First-principles data

monoclinic SnSi5Ge6 (Pm) by GFN1-xTB (tight binding) -> volume 24 A^3/atom
Ce3Ga (Pm-3m), at 1 GPa by PBE+SOC -> DOS near EF (about ±0.2 eV) 2.804 states/eV per atom, ⟨vF⟩ 1.436 10⁵ m/s
full-Heusler LiIrGa2, +1.5% biaxial strain in the (001) plane by r2SCAN meta-GGA -> volumetric mass density 10.22 g/cm3, avg. NN distance rNN 2.616 angstrom, minimum distance from Ga to its nearest neighbors 2.616 angstrom, longest Ga–X distance (X = first-shell neighbor) 2.616 angstrom, lattice strain perpendicular to the (001) planes -2.535 %
V3CB2 (Amm2) by PET-OMAD-S (machine-learned potential) -> GH 134.6 GPa, Young's modulus (Voigt–Reuss–Hill average) 341.2 GPa, Poisson's ratio (Hill) 0.268, longitudinal wave speed cL in a polycrystal 8.843 km s⁻¹, isotropic aggregate VS 4.982 km s⁻¹, Debye temperature from elastic constants 778.7 K